First-principles data

At the rev-vdW-DF2//r2SCAN+rVV10 level, the reaction AsH3(g) → AsH2* + H* (dissociative adsorption; AsH2 goes to the Ge atom and H to the P atom) at the two atoms of one dimer (bare Ge and bare P) on bare germanium (001) wafer surface, 2×1 reconstructed (2.56 nm² cell) (remark: r2SCAN+rVV10 missed its lab check on barriers) shows a ΔETS with reactants at infinite separation as reference of 0.12 eV and a reverse barrier of 1.41 eV.
At the r2SCAN+rVV10 level, the reaction Si-N + HCl → Si-Cl + H-N of one molecule with one Si-N bond in silicon-rich a-SiN:H ([H] = 13 at.%, cell composition Si52N56H16) (at one 1.73 Å bond picked as typical, with the attacked Si bonded to 1 H, 2 N and 1 Si, and the leaving N to 3 Si at angles of 108° and 127° to the bond) (remark: barely checked against measurements; the glass is a bond-switching model; probably about 0.2 eV too low, to judge by coupled cluster on molecules; the highest of 2 saddles; the attacked bond doesn't fully break; a higher saddle may lie on the way) shows a barrier height ΔE‡ relative to the infinitely separated molecule and glass of 1.29 eV and a transition-state energy above the molecule's lowest state beside the bond of 1.75 eV.